Relaxed structures from a DFT study of Co substituting for Ru at the Σ7 (321)[-111] symmetric tilt grain boundary in CsCl-type RuAl

They can include metastable forms and reference structures, such as a clean host or a free molecule. Learned potentials proposed many of the starting structures, and made any amorphous part.

A periodic cell (Al90CoRu89, net moment 1.6 μB), relaxed in r2SCAN with the first 24 atoms held:
180
Lattice="8.6113 -6.4441 0 6.889 6.4441 0 0 0 24.3946" pbc="T T T"
Ru 3.424 -1.049 1.202
Ru 8.591 -1.049 1.202
Ru 13.757 -1.049 1.202
Al 6.037 -1.088 1.291
Al 11.203 -1.088 1.291
Al 7.759 5.356 1.291
Al 5.936 -0.895 22.916
Al 11.103 -0.895 22.916
Al 7.659 5.549 22.916
Ru 3.324 -0.909 22.984
Ru 8.491 -0.909 22.984
Ru 13.658 -0.909 22.984
Al 4.276 -3.051 24.081
Al 9.443 -3.051 24.081
Al 5.999 3.393 24.081
Ru 6.864 -3.088 24.207
Ru 12.03 -3.088 24.207
Ru 8.586 3.356 24.207
Al 7.646 -5.486 24.324
Al 4.201 0.958 24.324
Al 9.368 0.958 24.324
Ru 1.652 1.001 24.379
Ru 6.818 1.001 24.379
Ru 11.985 1.001 24.379
Ru 8.753 -5.119 2.076
Ru 5.31 1.327 2.075
Ru 10.475 1.326 2.075
Al 2.759 1.32 2.185
Al 7.925 1.323 2.184
Al 13.092 1.321 2.185
Ru 5.086 -2.867 2.715
Ru 10.253 -2.867 2.715
Ru 6.808 3.579 2.718
Al 7.675 -2.836 2.767
Al 4.231 3.609 2.771
Al 9.398 3.609 2.771
Ru 1.728 -0.527 3.627
Al 4.323 -0.526 3.637
Ru 6.894 -0.526 3.624
Al 9.49 -0.526 3.636
Ru 12.062 -0.526 3.625
Al 14.658 -0.525 3.643
Al 9.535 -4.655 4.493
Ru 6.945 -4.64 4.468
Ru 3.5 1.804 4.468
Al 6.091 1.792 4.493
Ru 8.666 1.804 4.468
Al 11.257 1.792 4.491
Ru 3.436 -2.357 5.187
Al 6.003 -2.365 5.167
Ru 8.603 -2.359 5.182
Al 11.171 -2.365 5.169
Ru 5.159 4.086 5.188
Al 7.727 4.08 5.177
Al 12.936 -0.05 6.02
Al 2.601 -0.05 6.023
Ru 5.184 -0.049 6.02
Al 7.768 -0.049 6.017
Ru 10.353 -0.049 6.017
Ru 6.91 6.395 6.029
Al 7.809 -4.179 6.873
Ru 10.378 -4.184 6.861
Al 4.362 2.262 6.872
Ru 6.932 2.259 6.864
Al 9.527 2.267 6.87
Ru 12.099 2.26 6.86
Al 4.294 -1.882 7.568
Ru 6.883 -1.896 7.574
Al 9.461 -1.883 7.556
Ru 12.053 -1.901 7.582
Al 6.02 4.558 7.569
Ru 8.61 4.552 7.592
Al 0.875 0.419 8.432
Ru 3.457 0.424 8.42
Al 6.031 0.402 8.405
Ru 8.632 0.422 8.41
Al 11.205 0.403 8.402
Ru 13.801 0.421 8.414
Al 6.145 -3.688 9.254
Ru 8.711 -3.671 9.296
Al 11.302 -3.696 9.266
Ru 10.438 2.747 9.296
Ru 5.27 2.751 9.299
Al 7.867 2.756 9.262
Al 2.494 -1.435 9.929
Al 7.641 -1.43 9.897
Al 12.817 -1.437 9.902
Ru 5.094 -1.463 9.987
Ru 10.255 -1.453 9.978
Ru 6.819 4.988 9.992
Al 7.808 -5.459 10.723
Al 4.355 0.966 10.724
Al 9.52 0.973 10.728
Ru 1.788 0.997 10.846
Ru 6.96 0.984 10.8
Ru 12.129 0.995 10.799
Al 6.033 3.104 12.045
Al 11.197 3.142 12.031
Al 9.484 -3.371 12.094
Ru 6.893 -3.324 12.082
Al 6.089 -0.918 12.123
Ru 8.653 -0.949 12.13
Al 11.273 -0.913 12.112
Ru 13.826 -0.926 12.131
Ru 3.441 3.12 12.125
Ru 8.608 3.119 12.084
Al 7.819 5.542 12.139
Ru 3.458 -0.885 12.175
Co 1.832 1.001 13.426
Ru 6.952 1.031 13.411
Ru 12.102 1.048 13.405
Al 7.786 -5.414 13.483
Al 9.505 1.034 13.497
Al 4.363 1.054 13.493
Ru 10.229 -1.387 14.248
Ru 5.063 -1.385 14.268
Al 7.614 -1.358 14.35
Al 12.775 -1.353 14.341
Ru 6.781 5.054 14.269
Al 2.443 -1.39 14.354
Ru 8.708 -3.625 14.875
Al 11.283 -3.626 14.945
Ru 5.247 2.843 14.913
Ru 10.426 2.827 14.922
Al 6.127 -3.626 14.964
Al 7.842 2.808 14.975
Al 0.842 0.502 15.811
Ru 3.417 0.513 15.776
Al 6.006 0.5 15.819
Ru 8.609 0.504 15.819
Al 11.182 0.492 15.821
Ru 13.78 0.504 15.803
Ru 6.852 -1.809 16.649
Ru 12.013 -1.808 16.646
Ru 8.564 4.643 16.648
Al 4.255 -1.789 16.673
Al 9.427 -1.8 16.665
Al 5.975 4.648 16.683
Al 7.772 -4.086 17.349
Ru 10.336 -4.09 17.358
Al 4.321 2.357 17.35
Ru 6.888 2.354 17.373
Al 9.489 2.364 17.361
Ru 12.058 2.356 17.369
Ru 8.591 -6.384 18.207
Al 2.566 0.062 18.197
Ru 5.145 0.059 18.204
Al 7.73 0.058 18.207
Ru 10.313 0.058 18.206
Al 12.899 0.06 18.199
Al 11.131 -2.251 19.041
Ru 3.395 -2.243 19.043
Al 5.966 -2.248 19.043
Ru 8.563 -2.246 19.039
Ru 5.115 4.198 19.044
Al 7.687 4.194 19.044
Ru 6.883 -4.523 19.765
Al 9.473 -4.532 19.755
Ru 3.438 1.921 19.765
Al 6.026 1.909 19.761
Ru 8.605 1.921 19.769
Al 11.194 1.911 19.759
Ru 1.683 -0.392 20.587
Al 4.275 -0.375 20.592
Ru 6.85 -0.393 20.59
Al 9.441 -0.377 20.592
Ru 12.016 -0.393 20.588
Al 14.608 -0.376 20.592
Al 7.632 -2.712 21.446
Al 4.186 3.732 21.449
Al 9.354 3.733 21.448
Ru 5.063 -2.702 21.469
Ru 10.229 -2.702 21.47
Ru 6.785 3.744 21.47
Al 2.629 1.481 22.09
Al 7.795 1.481 22.092
Al 12.963 1.481 22.091
Ru 8.639 -4.95 22.173
Ru 5.194 1.494 22.176
Ru 10.361 1.494 22.174

A periodic cell (Al90CoRu89, net moment 0.6 μB), relaxed in r2SCAN with the first 24 atoms held:
180
Lattice="8.6113 -6.4441 0 6.889 6.4441 0 0 0 24.3946" pbc="T T T"
Ru 3.424 -1.049 1.202
Ru 8.591 -1.049 1.202
Ru 13.757 -1.049 1.202
Al 6.037 -1.088 1.291
Al 11.203 -1.088 1.291
Al 7.759 5.356 1.291
Al 5.936 -0.895 22.916
Al 11.103 -0.895 22.916
Al 7.659 5.549 22.916
Ru 3.324 -0.909 22.984
Ru 8.491 -0.909 22.984
Ru 13.658 -0.909 22.984
Al 4.276 -3.051 24.081
Al 9.443 -3.051 24.081
Al 5.999 3.393 24.081
Ru 6.864 -3.088 24.207
Ru 12.03 -3.088 24.207
Ru 8.586 3.356 24.207
Al 7.646 -5.486 24.324
Al 4.201 0.958 24.324
Al 9.368 0.958 24.324
Ru 1.652 1.001 24.379
Ru 6.818 1.001 24.379
Ru 11.985 1.001 24.379
Ru 8.756 -5.133 2.078
Ru 5.311 1.311 2.077
Ru 10.479 1.309 2.078
Al 2.761 1.307 2.184
Al 7.928 1.305 2.184
Al 13.095 1.305 2.186
Ru 5.097 -2.883 2.707
Ru 10.264 -2.882 2.71
Ru 6.82 3.561 2.706
Al 7.685 -2.85 2.763
Al 4.242 3.595 2.765
Al 9.408 3.594 2.763
Al 14.665 -0.55 3.635
Ru 1.738 -0.546 3.623
Al 4.333 -0.549 3.636
Ru 6.904 -0.548 3.622
Al 9.499 -0.55 3.636
Ru 12.071 -0.548 3.624
Ru 6.958 -4.665 4.464
Al 9.548 -4.676 4.49
Ru 3.512 1.779 4.461
Al 6.104 1.767 4.487
Ru 8.68 1.778 4.459
Al 11.27 1.767 4.489
Ru 3.453 -2.383 5.179
Al 6.016 -2.391 5.164
Ru 8.617 -2.386 5.183
Al 11.186 -2.394 5.168
Ru 5.176 4.057 5.185
Al 7.742 4.053 5.16
Al 2.618 -0.08 6.016
Ru 5.203 -0.077 6.018
Al 7.784 -0.08 6.012
Ru 10.37 -0.085 6.015
Al 12.95 -0.083 6.015
Ru 6.922 6.362 6.015
Al 7.823 -4.217 6.864
Ru 10.393 -4.219 6.857
Al 4.379 2.229 6.855
Ru 6.945 2.232 6.856
Al 9.549 2.229 6.856
Ru 12.117 2.227 6.856
Al 4.314 -1.918 7.562
Ru 6.906 -1.933 7.576
Al 9.487 -1.922 7.566
Ru 12.089 -1.947 7.587
Al 6.038 4.518 7.57
Ru 8.625 4.508 7.572
Al 0.889 0.355 8.403
Ru 3.497 0.401 8.409
Al 6.062 0.382 8.398
Ru 8.651 0.385 8.396
Al 11.226 0.36 8.4
Ru 13.815 0.375 8.405
Al 11.334 -3.729 9.248
Co 5.283 2.703 9.238
Al 7.869 2.709 9.238
Al 6.154 -3.724 9.259
Ru 8.725 -3.744 9.282
Ru 10.448 2.705 9.277
Al 2.521 -1.483 9.894
Al 7.698 -1.472 9.899
Al 12.875 -1.509 9.907
Ru 5.127 -1.472 9.973
Ru 10.312 -1.504 9.977
Ru 6.838 4.898 9.975
Al 7.834 -5.544 10.715
Al 9.546 0.913 10.711
Al 4.404 0.964 10.702
Ru 1.833 0.942 10.783
Ru 12.163 0.931 10.787
Ru 6.967 0.962 10.762
Al 9.482 -3.36 11.937
Al 6.04 3.076 11.93
Al 11.209 3.08 11.912
Ru 6.896 -3.336 12.024
Ru 3.452 3.101 12.017
Ru 8.623 3.109 12.02
Al 6.114 -0.923 12.116
Al 11.269 -0.937 12.125
Al 7.827 5.508 12.112
Ru 3.498 -0.957 12.151
Ru 8.654 -0.956 12.162
Ru 13.819 -0.977 12.171
Ru 1.743 1.051 13.398
Ru 6.908 1.06 13.406
Ru 12.077 1.057 13.399
Al 7.746 -5.361 13.486
Al 4.303 1.08 13.486
Al 9.467 1.083 13.487
Ru 5.018 -1.328 14.259
Ru 10.184 -1.325 14.272
Ru 6.744 5.122 14.265
Al 2.408 -1.315 14.358
Al 7.57 -1.309 14.365
Al 12.735 -1.308 14.375
Ru 8.679 -3.563 14.905
Ru 5.231 2.881 14.903
Ru 10.402 2.877 14.906
Al 6.094 -3.593 14.957
Al 11.259 -3.597 14.958
Al 7.815 2.852 14.959
Al 0.83 0.544 15.823
Ru 3.423 0.544 15.813
Al 5.994 0.542 15.822
Ru 8.59 0.546 15.816
Al 11.162 0.543 15.826
Ru 13.758 0.546 15.815
Ru 8.543 4.668 16.65
Al 4.23 -1.765 16.677
Ru 6.819 -1.776 16.652
Al 9.395 -1.765 16.683
Ru 11.985 -1.777 16.656
Al 5.952 4.679 16.678
Al 7.754 -4.05 17.358
Ru 10.321 -4.058 17.373
Al 4.309 2.393 17.356
Ru 6.876 2.386 17.372
Al 9.476 2.394 17.357
Ru 12.043 2.387 17.372
Ru 8.574 -6.359 18.207
Al 2.547 0.085 18.205
Ru 5.13 0.085 18.207
Al 7.714 0.085 18.206
Ru 10.296 0.086 18.209
Al 12.881 0.086 18.206
Ru 3.38 -2.222 19.045
Al 5.951 -2.225 19.048
Ru 8.547 -2.222 19.047
Ru 5.103 4.222 19.046
Al 7.674 4.219 19.046
Al 11.117 -2.225 19.05
Ru 6.869 -4.502 19.769
Al 9.458 -4.516 19.761
Ru 3.425 1.941 19.768
Al 6.013 1.929 19.76
Ru 8.591 1.941 19.768
Al 11.181 1.929 19.761
Ru 1.674 -0.376 20.592
Al 4.265 -0.358 20.593
Ru 6.84 -0.375 20.593
Al 9.432 -0.358 20.594
Ru 12.007 -0.375 20.593
Al 14.599 -0.358 20.593
Al 7.622 -2.702 21.45
Al 4.178 3.742 21.449
Al 9.344 3.742 21.448
Ru 5.052 -2.689 21.468
Ru 10.219 -2.69 21.469
Ru 6.774 3.755 21.468
Al 2.625 1.492 22.095
Al 7.792 1.493 22.095
Al 12.958 1.493 22.095
Ru 8.634 -4.941 22.176
Ru 5.189 1.503 22.176
Ru 10.356 1.503 22.176

A periodic cell (Al90CoRu89, net moment 1.5 μB), relaxed in r2SCAN with the first 24 atoms held:
180
Lattice="8.6113 -6.4441 0 6.889 6.4441 0 0 0 24.3946" pbc="T T T"
Ru 3.424 -1.049 1.202
Ru 8.591 -1.049 1.202
Ru 13.757 -1.049 1.202
Al 6.037 -1.088 1.291
Al 11.203 -1.088 1.291
Al 7.759 5.356 1.291
Al 5.936 -0.895 22.916
Al 11.103 -0.895 22.916
Al 7.659 5.549 22.916
Ru 3.324 -0.909 22.984
Ru 8.491 -0.909 22.984
Ru 13.658 -0.909 22.984
Al 4.276 -3.051 24.081
Al 9.443 -3.051 24.081
Al 5.999 3.393 24.081
Ru 6.864 -3.088 24.207
Ru 12.03 -3.088 24.207
Ru 8.586 3.356 24.207
Al 7.646 -5.486 24.324
Al 4.201 0.958 24.324
Al 9.368 0.958 24.324
Ru 1.652 1.001 24.379
Ru 6.818 1.001 24.379
Ru 11.985 1.001 24.379
Ru 8.754 -5.14 2.074
Ru 5.311 1.305 2.075
Ru 10.477 1.305 2.078
Al 2.76 1.301 2.183
Al 7.927 1.3 2.184
Al 13.094 1.301 2.184
Ru 5.098 -2.889 2.704
Ru 10.265 -2.887 2.701
Ru 6.821 3.554 2.702
Al 7.686 -2.857 2.756
Al 4.242 3.588 2.756
Al 9.408 3.588 2.755
Ru 1.739 -0.557 3.619
Al 4.333 -0.558 3.631
Ru 6.905 -0.556 3.62
Al 9.5 -0.557 3.633
Ru 12.071 -0.555 3.62
Al 14.667 -0.557 3.632
Ru 6.959 -4.673 4.458
Al 9.547 -4.687 4.475
Ru 3.516 1.77 4.457
Al 6.106 1.758 4.482
Ru 8.682 1.77 4.458
Al 11.272 1.757 4.485
Ru 3.454 -2.397 5.174
Al 6.02 -2.403 5.162
Ru 8.619 -2.396 5.175
Al 11.186 -2.401 5.155
Ru 5.177 4.047 5.174
Al 7.743 4.042 5.159
Al 2.618 -0.097 6.002
Ru 5.204 -0.094 6.008
Al 7.786 -0.097 6.009
Ru 10.369 -0.094 6.013
Al 12.953 -0.092 6.004
Ru 6.926 6.351 6.009
Ru 10.392 -4.234 6.83
Al 4.383 2.218 6.85
Ru 6.955 2.211 6.843
Al 7.826 -4.224 6.854
Al 9.548 2.215 6.854
Ru 12.118 2.212 6.85
Ru 6.91 -1.951 7.575
Al 4.32 -1.939 7.56
Al 9.486 -1.943 7.562
Ru 12.077 -1.943 7.563
Al 6.044 4.509 7.559
Ru 8.632 4.495 7.569
Al 6.065 0.348 8.39
Al 11.23 0.349 8.398
Al 0.903 0.357 8.395
Ru 3.489 0.364 8.381
Ru 8.653 0.366 8.395
Ru 13.826 0.371 8.388
Al 11.318 -3.757 9.187
Al 7.883 2.695 9.249
Al 6.157 -3.76 9.254
Ru 8.721 -3.765 9.28
Ru 5.279 2.688 9.278
Ru 10.446 2.682 9.271
Al 2.548 -1.493 9.898
Al 7.711 -1.501 9.908
Al 12.881 -1.484 9.879
Ru 5.153 -1.526 9.971
Ru 10.314 -1.528 9.979
Ru 6.884 4.936 9.966
Al 7.827 -5.579 10.722
Al 4.411 0.844 10.675
Al 9.558 0.885 10.716
Ru 1.847 0.94 10.799
Ru 6.996 0.91 10.781
Ru 12.162 0.9 10.79
Al 9.46 -3.383 11.914
Co 3.458 3.049 11.874
Al 6.091 3.072 11.88
Al 11.223 3.069 11.884
Ru 6.897 -3.366 12.019
Ru 8.649 3.103 12.004
Al 6.11 -0.959 12.126
Al 11.263 -0.973 12.139
Al 7.806 5.5 12.135
Ru 3.484 -0.972 12.177
Ru 8.671 -0.987 12.189
Ru 13.771 -1.041 12.176
Ru 1.758 1.073 13.391
Ru 6.902 1.056 13.396
Ru 12.068 1.052 13.4
Al 7.739 -5.402 13.485
Al 4.305 1.078 13.494
Al 9.463 1.095 13.485
Ru 5.018 -1.318 14.277
Ru 10.172 -1.298 14.303
Ru 6.77 5.131 14.309
Al 2.411 -1.297 14.382
Al 7.559 -1.3 14.377
Al 12.742 -1.259 14.407
Ru 8.679 -3.555 14.883
Ru 5.232 2.918 14.875
Ru 10.403 2.89 14.909
Al 6.095 -3.592 14.954
Al 11.249 -3.582 15.008
Al 7.819 2.852 14.963
Al 0.839 0.566 15.834
Ru 3.43 0.56 15.821
Al 5.996 0.562 15.825
Ru 8.59 0.557 15.821
Al 11.167 0.565 15.84
Ru 13.766 0.567 15.833
Al 4.228 -1.754 16.689
Ru 6.816 -1.767 16.657
Al 9.391 -1.765 16.698
Ru 11.987 -1.761 16.669
Al 5.952 4.693 16.696
Ru 8.543 4.677 16.663
Ru 10.321 -4.05 17.392
Al 7.759 -4.034 17.363
Al 4.313 2.407 17.358
Ru 6.876 2.395 17.375
Al 9.477 2.404 17.362
Ru 12.046 2.398 17.379
Ru 8.576 -6.346 18.215
Al 2.55 0.092 18.211
Ru 5.131 0.095 18.211
Al 7.713 0.092 18.21
Ru 10.294 0.095 18.214
Al 12.881 0.095 18.218
Ru 3.379 -2.215 19.053
Al 5.95 -2.215 19.053
Ru 8.545 -2.215 19.056
Al 11.117 -2.215 19.058
Ru 5.103 4.228 19.055
Al 7.673 4.226 19.052
Ru 6.868 -4.495 19.774
Al 9.457 -4.509 19.772
Ru 3.424 1.948 19.772
Al 6.013 1.934 19.764
Ru 8.588 1.948 19.772
Al 11.179 1.935 19.764
Ru 1.674 -0.371 20.596
Al 4.267 -0.351 20.596
Ru 6.84 -0.37 20.597
Al 9.432 -0.351 20.597
Ru 12.007 -0.369 20.599
Al 14.599 -0.352 20.597
Ru 5.051 -2.686 21.471
Al 7.62 -2.7 21.455
Ru 10.218 -2.686 21.473
Al 4.176 3.744 21.453
Al 9.342 3.744 21.453
Ru 6.773 3.758 21.471
Al 2.626 1.496 22.097
Al 7.792 1.497 22.098
Al 12.959 1.496 22.099
Ru 8.634 -4.939 22.18
Ru 5.19 1.506 22.179
Ru 10.356 1.506 22.178

A slab (Al90CoRu89, net moment 9.5 μB), relaxed in r2SCAN with the first 24 atoms held:
180
Lattice="8.6113 -6.4441 0 6.889 6.4441 0 0 0 36.19" pbc="T T F"
Al 6.046 -1.102 15.931
Al 11.212 -1.102 15.931
Al 7.768 5.342 15.931
Ru 3.434 -1.059 16.024
Ru 8.601 -1.059 16.024
Ru 13.768 -1.059 16.024
Ru 1.659 0.991 17.229
Ru 6.826 0.991 17.229
Ru 11.992 0.991 17.229
Al 7.652 -5.491 17.29
Al 4.207 0.953 17.29
Al 9.374 0.953 17.29
Ru 6.867 -3.093 17.421
Ru 12.033 -3.093 17.421
Ru 8.589 3.351 17.421
Al 4.282 -3.061 17.555
Al 9.449 -3.061 17.555
Al 6.005 3.383 17.555
Ru 3.332 -0.911 18.633
Ru 8.499 -0.911 18.633
Ru 13.665 -0.911 18.633
Al 5.945 -0.894 18.704
Al 11.111 -0.894 18.704
Al 7.667 5.55 18.704
Al 7.631 -5.664 6.506
Al 4.186 0.78 6.506
Al 9.353 0.78 6.506
Ru 1.624 0.766 6.578
Ru 6.791 0.766 6.578
Ru 11.958 0.766 6.578
Ru 5.246 -1.435 7.225
Ru 10.413 -1.435 7.225
Ru 6.968 5.009 7.225
Al 2.677 -1.515 7.281
Al 7.843 -1.515 7.281
Al 13.01 -1.515 7.281
Ru 8.779 -3.811 7.876
Ru 5.334 2.633 7.876
Ru 10.501 2.633 7.876
Al 6.173 -3.742 7.994
Al 11.34 -3.742 7.994
Al 7.896 2.702 7.994
Ru 3.469 0.365 8.843
Ru 8.635 0.365 8.843
Ru 13.802 0.365 8.843
Al 0.883 0.329 8.906
Al 6.05 0.329 8.906
Al 11.217 0.328 8.906
Ru 6.952 -1.952 9.628
Ru 12.119 -1.952 9.628
Al 4.36 -1.944 9.615
Al 9.527 -1.944 9.615
Al 6.082 4.5 9.615
Ru 8.674 4.492 9.628
Al 7.852 -4.229 10.344
Al 4.407 2.215 10.344
Al 9.574 2.215 10.344
Ru 10.421 -4.228 10.375
Ru 6.976 2.216 10.375
Ru 12.143 2.216 10.375
Al 2.619 -0.107 11.221
Ru 5.199 -0.102 11.215
Al 7.785 -0.107 11.221
Ru 10.366 -0.102 11.215
Al 12.952 -0.107 11.221
Ru 6.921 6.342 11.215
Ru 3.467 -2.402 12.016
Al 6.038 -2.4 12.049
Ru 8.634 -2.402 12.016
Al 11.204 -2.4 12.049
Ru 5.189 4.042 12.016
Al 7.76 4.045 12.049
Al 9.552 -4.683 12.733
Al 6.108 1.761 12.733
Al 11.275 1.761 12.733
Ru 6.962 -4.68 12.751
Ru 3.517 1.764 12.75
Ru 8.684 1.764 12.75
Ru 1.738 -0.559 13.602
Al 4.333 -0.572 13.589
Ru 6.904 -0.559 13.602
Al 9.499 -0.572 13.589
Ru 12.071 -0.559 13.602
Al 14.666 -0.572 13.589
Al 7.701 -2.863 14.445
Al 4.257 3.581 14.444
Al 9.424 3.581 14.444
Ru 5.109 -2.897 14.515
Ru 10.276 -2.897 14.515
Ru 6.831 3.547 14.515
Al 2.778 1.297 15.032
Al 7.944 1.296 15.032
Al 13.111 1.296 15.032
Ru 8.77 -5.151 15.141
Ru 5.326 1.294 15.142
Ru 10.493 1.294 15.141
Ru 8.64 -4.95 19.433
Ru 5.196 1.496 19.434
Ru 10.361 1.496 19.434
Al 2.629 1.491 19.51
Al 7.794 1.494 19.509
Al 12.96 1.492 19.508
Ru 5.065 -2.688 20.15
Ru 10.235 -2.692 20.143
Al 7.636 -2.707 20.166
Al 4.194 3.737 20.173
Al 9.36 3.739 20.174
Ru 6.79 3.756 20.151
Ru 1.687 -0.378 21.029
Al 4.281 -0.36 21.029
Ru 6.854 -0.378 21.028
Al 9.449 -0.359 21.027
Ru 12.023 -0.377 21.028
Al 14.617 -0.36 21.032
Ru 6.866 -4.509 21.829
Al 9.451 -4.523 21.843
Ru 3.422 1.931 21.836
Al 6.009 1.926 21.844
Ru 8.587 1.935 21.832
Al 11.173 1.927 21.843
Ru 3.393 -2.215 22.58
Al 5.963 -2.224 22.572
Ru 8.556 -2.217 22.57
Al 11.124 -2.229 22.555
Ru 5.116 4.228 22.579
Al 7.691 4.223 22.585
Ru 8.586 -6.362 23.437
Al 2.556 0.077 23.424
Ru 5.137 0.084 23.43
Al 7.724 0.085 23.417
Ru 10.304 0.085 23.427
Al 12.897 0.091 23.419
Al 7.727 -4.056 24.209
Ru 10.307 -4.07 24.222
Al 4.29 2.383 24.222
Ru 6.866 2.383 24.224
Al 9.452 2.397 24.212
Ru 12.031 2.384 24.22
Ru 11.989 -1.772 24.931
Al 4.249 -1.765 24.976
Ru 6.83 -1.765 24.969
Al 9.41 -1.764 24.962
Al 5.977 4.681 24.991
Ru 8.555 4.682 24.998
Ru 3.43 0.539 25.818
Ru 13.771 0.545 25.819
Al 6.024 0.55 25.84
Ru 8.598 0.552 25.807
Al 11.198 0.553 25.833
Al 0.857 0.535 25.869
Al 6.016 -3.609 26.611
Ru 8.606 -3.606 26.58
Al 11.188 -3.602 26.605
Ru 5.166 2.839 26.605
Ru 10.321 2.841 26.592
Al 7.733 2.851 26.623
Al 12.781 -1.34 27.202
Al 2.514 -1.322 27.333
Al 7.684 -1.337 27.288
Ru 10.257 -1.292 27.339
Ru 5.111 -1.299 27.352
Ru 6.77 5.162 27.466
Al 7.812 -5.351 28.208
Al 4.357 1.037 28.201
Al 9.534 1.032 28.187
Ru 12.131 0.949 28.311
Ru 1.798 1.006 28.317
Ru 6.976 0.951 28.303
Al 4.345 -3.189 28.944
Al 9.498 -3.157 28.933
Ru 6.906 -3.09 28.994
Ru 12.079 -3.059 28.981
Al 6.076 3.186 28.979
Ru 8.636 3.317 28.995
Co 13.622 -0.941 29.407
Ru 8.462 -0.886 29.624
Ru 3.362 -0.893 29.65
Al 5.873 -0.878 29.69
Al 11.014 -0.87 29.677
Al 7.743 5.558 29.685
